Q: What does PBEsol+DMFT give for Mn₃Fe₃PtNi (space group P4mm, No. 99)?
A: The largest local d moment surviving at long times in the paramagnet is 3.564 μB and the largest instantaneous d-shell magnetic moment is 3.723 μB.

Q: What does PBEsol+DMFT give for a Ge-on-Ga substitution (site 1 of 2) in ordered FeGa₀.₅Al₀.₅ (space group Pm-3m, No. 221) (1 of 8 replaced)?
A: The largest local d moment surviving at long times in the paramagnet is 0.772 μB and the largest instantaneous d-shell magnetic moment is 1.853 μB.

Task: estimate the PBEsol+DMFT result for neutral antisite Pt on the Zr sublattice in ZrVPt₆ (space group P4/mmm, No. 123) (simulation box of 32 atoms).
Answer: largest local d moment surviving at long times in the paramagnet 1.487 μB and largest instantaneous d-shell magnetic moment 2.267 μB

Task: estimate the PBEsol+DMFT result for SrNiO3 (space group Pnma).
Answer: largest local d moment surviving at long times in the paramagnet 0.084 μB, largest instantaneous d-shell magnetic moment 1.221 μB and m*/m_band 1.188